* MgCdHgSe₃ in P3m1, biaxially strained by -0.8% in the (112̄0) plane: MACE-MPA-0 (machine-learned potential) energy relative to the unstrained cell 0.778 meV/atom, mean in-plane stress, positive in tension -0.527 GPa
* Mn₂Fe₃Ni₇ in Fmmm, biaxially strained by -1% in the (001) plane: MEAM (force field) energy relative to the unstrained cell 2.405 meV/atom, mean in-plane stress, positive in tension -3.375 GPa